Calculated properties

The (10-10) surface of PbCdSe2 (space group No. 186) (11.0 Å thick) was studied in HSE06@PBE, where its E_vac − E_VBM equals 5.72 eV. Within MVS, the (111) surface of Te (space group No. 221) (10.9 Å thick) is found to have an E_vac − E_VBM of 5.69 eV. In the lab, Te (P3121) shows an ionisation energy of 4.9 eV (sum of gap and electron affinity). Within HSE06+D3, a sheet of Li2PdBr6 (space group P-31m) (2 layers) is found to have an E_vac − E_VBM of 7.84 eV. Within DFT-PBEsol, the (001) surface of ordered Zr0.5Ti0.5O2 (space group No. 4) (5.1 Å thick) is found to have an E_vac − E_VBM of 4.71 eV.